Within DFT (PBEsol), monoclinic RuCo₂NiSi₈ (space group C2/m) (+2% biaxial strain in the (100) plane, other dimensions held) is found to have a density of states within about 0.4 eV of the Fermi level of 0.394 states/eV per atom, an energy relative to the unstrained cell of 12.90 meV/atom and a mean in-plane stress, positive in tension of 7.571 GPa.
Within PBE+rVV10L, PdSe2 (space group Pa-3) (+4.5% biaxial strain in the (001) plane) is found to have a density of states within about 0.4 eV of the Fermi level of 0.552 states/eV per atom.
tetragonal AgAuSb (space group P4/nmm) was studied in WC, where its density of states within about 0.4 eV of the Fermi level equals 0.357 states/eV per atom.
TaV3O8 (space group Cmmm) (+1.6% biaxial strain in the (100) plane, other dimensions held) was studied in DFT (PBE) (remark: doubtful: the average over energy may be far from the value at the Fermi level itself, and can even change the other way), where its density of states within about 0.4 eV of the Fermi level equals 0.446 states/eV per atom and its spin polarisation near the Fermi level equals 98.87 %.
monoclinic WZrS₂Te₂ (space group Pm) was studied in DFT-LDA, where its density of states within about 0.4 eV of the Fermi level equals 0.332 states/eV per atom.
orthorhombic Na₄Co₄PAs₃ (space group Pmm2) was studied in DFT (PBE), where its density of states within about 0.4 eV of the Fermi level equals 0.684 states/eV per atom.
monoclinic Pt₃NiGe₂Si₂ (space group Pm) (-2.4% uniaxial strain along [001]) was studied in vdW-DF-cx, where its density of states within about 0.4 eV of the Fermi level equals 0.276 states/eV per atom.
orthorhombic ordered Hf₀.₅Ti₀.₅Ge (space group Pmmn) was studied in r2SCAN meta-GGA, where its density of states within about 0.4 eV of the Fermi level equals 0.434 states/eV per atom.
rhombohedral RuAl₂B₆ (space group R3̄m) (R-3m order with 42% unlike pairs) was studied in DFT (PBE), where its density of states within about 0.4 eV of the Fermi level equals 0.314 states/eV per atom and its energy relative to the R-3m order with 67% unlike pairs equals -7.678 meV/atom.
W3NbS7Se (space group P3m1) (+2% biaxial strain in the (0001) plane) was studied in DFT-LDA (remark: doubtful), where its density of states within about 0.4 eV of the Fermi level equals 0.195 states/eV per atom.
Within r2SCAN meta-GGA, CoPdSi (space group P-62m) (no spin) is found to have a density of states within about 0.4 eV of the Fermi level of 0.840 states/eV per atom.
orthorhombic NbO₂ (space group Imma) was studied in r2SCAN meta-GGA, where its density of states within about 0.4 eV of the Fermi level equals 0.222 states/eV per atom.
Within r2SCAN meta-GGA, Co2OS (space group P-4m2) (no spin) is found to have a density of states within about 0.4 eV of the Fermi level of 0.997 states/eV per atom.
tetragonal ZnCdPbO₃ (space group P4mm) was studied in r2SCAN meta-GGA, where its density of states within about 0.4 eV of the Fermi level equals 0.046 states/eV per atom.
hexagonal Ta₄Ru₂C₃N₃ (space group P6̄2m) (-1.5% biaxial strain in the (10-10) plane) was studied in DFT (PBE) (remark: doubtful), where its density of states within about 0.4 eV of the Fermi level equals 0.541 states/eV per atom.
Within r²SCAN+rVV10, Ti5S2Se8 (space group P-3m1) is found to have a density of states within about 0.4 eV of the Fermi level of 0.254 states/eV per atom.
Within DFT-LDA, rhombohedral CoNi₄Si₁₀ (space group R3̄m) (-1% uniaxial strain along [0001]) is found to have a density of states within about 0.4 eV of the Fermi level of 0.217 states/eV per atom, an energy relative to the unstrained cell of 1.038 meV/atom and a uniaxial stress, positive in tension of -2.775 GPa.
Within r²SCAN+D3(BJ), rhombohedral Ga₂AsN₃ (space group R3) is found to have a density of states within about 0.4 eV of the Fermi level of 0.137 states/eV per atom.
Within AM05, monoclinic RuCoNi₂Si₈ (space group Cm) is found to have a density of states within about 0.4 eV of the Fermi level of 0.287 states/eV per atom.
monoclinic AuAg₂Cu₂In₇ (space group P2) (-3% biaxial strain in the (001) plane, other dimensions held) was studied in r2SCAN meta-GGA, where its density of states within about 0.4 eV of the Fermi level equals 0.341 states/eV per atom and its mean in-plane stress, positive in tension equals -5.741 GPa.
hexagonal ordered Ta₀.₅Nb₀.₅Co₂ (space group P6̄m2) (+2.4% biaxial strain in the (0001) plane, other dimensions held) was studied in DFT (PBE), where its density of states within about 0.4 eV of the Fermi level equals 1.469 states/eV per atom, its spin polarisation near the Fermi level equals -9.98 % and its largest spin moment on one atom equals 0.976 μB.
Within LDA+SOC, monoclinic ordered W₀.₇₅Mo₀.₂₅Te₂ (space group Pm) is found to have a density of states within about 0.4 eV of the Fermi level of 0.327 states/eV per atom.
Within DFT-LDA, rhombohedral CuO (space group R3̄m) (on the lattice of NiO) is found to have a density of states within about 0.4 eV of the Fermi level of 0.640 states/eV per atom and a highest zone-centre vibration of the computed cell of 467.1 cm⁻¹.
Within DFT-LDA, rhombohedral Al₄HfZrC₅ (space group R3m) (at 1.5 GPa) is found to have a density of states within about 0.4 eV of the Fermi level of 0.157 states/eV per atom.
Within revPBE, monoclinic Ta₄Co₇Ag (space group C2/m) is found to have a density of states within about 0.4 eV of the Fermi level of 1.447 states/eV per atom.
Ti2YAl3O9 (space group Cmmm) was studied in DFT (PBE), where its density of states within about 0.4 eV of the Fermi level equals 0.302 states/eV per atom, its spin polarisation near the Fermi level equals 94.54 % and its largest spin moment on one atom equals 0.948 μB.
Within DFT (PBE), TaNbMoSi6 (space group P2) is found to have a density of states within about 0.4 eV of the Fermi level of 0.321 states/eV per atom.
Within r2SCAN meta-GGA, monoclinic ordered Sn₀.₄₃₇₅Ge₀.₁₈₇₅Si₀.₃₇₅ (space group Pm) (+3% biaxial strain in the (010) plane) is found to have a density of states within about 0.4 eV of the Fermi level of 0.161 states/eV per atom, an energy relative to the unstrained cell of 17.98 meV/atom and a mean in-plane stress, positive in tension of 3.517 GPa.
Within DFT (PBE), orthorhombic ordered Zr₀.₂₅Ti₀.₇₅S₂ (space group C222) (-1.5% biaxial strain in the (001) plane, other dimensions held) is found to have a density of states within about 0.4 eV of the Fermi level of 0.228 states/eV per atom, an energy relative to the unstrained cell of 3.859 meV/atom and a mean in-plane stress, positive in tension of -1.753 GPa.
Within PBE+D3(BJ), trigonal Bi₂Se (space group P3̄m1) is found to have a density of states within about 0.4 eV of the Fermi level of 0.450 states/eV per atom.
Within DFT (PBEsol), orthorhombic NbV₃O₈ (space group Cmmm) (+1.12% shear strain between [001] and [010]) is found to have a density of states within about 0.4 eV of the Fermi level of 0.445 states/eV per atom, a spin polarisation near the Fermi level of 80.88 %, a largest spin moment on one atom of 1.024 μB, an energy relative to the unstrained cell of 0.508 meV/atom and a shear stress of 1.427 GPa.
trigonal Pb₃C₂Ge (space group P3m1) was studied in DFT (PBEsol), where its density of states within about 0.4 eV of the Fermi level equals 0.253 states/eV per atom.